Computed values

| formula | space group | theory | V/N [Å³ per atom] |
|---|---|---|---|
| NiRu3Al4 | P4/mmm | LDA | 12.5 |